crystal	symmetry	functional	highest longitudinal-optic (LO) polar mode frequency [cm-1]
FeCoMg$_{14}$O$_{16}$	P4/mmm, no. 123	r2SCAN+U and HSE06	704
BiAg$_{2}$LaO$_{2}$S$_{2}$	P4mm, no. 99	DFT (r2SCAN)	516
PtSrO$_{3}$	Cmcm, no. 63	DFT (r2SCAN)	651
Ga$_{2}$CaTe$_{4}$	Cccm, no. 66	r2SCAN and r2SCAN+rVV10	225
Li$_{2}$PO$_{2}$N	Cmc2$_{1}$, no. 36	DFT (r2SCAN)	1188
MgZrIrIn	F-43m	DFT (r2SCAN)	300
BaSrAs2	P-62m	r2SCAN and r2SCAN+rVV10	183
La2ZrS5	Pnma	DFT (r2SCAN)	342
SrZnAsO	P-3m1	DFT (r2SCAN)	491
Pt$_{2}$PdZnO$_{6}$	Cmmm, no. 65	DFT (r2SCAN)	738
NbS2Cl2	C2/m	r2SCAN and r2SCAN+rVV10	595
SrV3O7	Pnma	PBEsol+U	1052
Ni4TiGeO8	F-43m	r2SCAN+U and HSE06	784
Sr$_{3}$Li$_{4}$Si$_{2}$N$_{6}$	C2/m, no. 12	DFT (r2SCAN)	913
MnAs$_{2}$O$_{6}$	P$\bar{3}$1m, no. 162	r2SCAN+U and HSE06	778
Y$_{11}$Lu$_{5}$O$_{24}$	P1, no. 1	DFT (r2SCAN)	623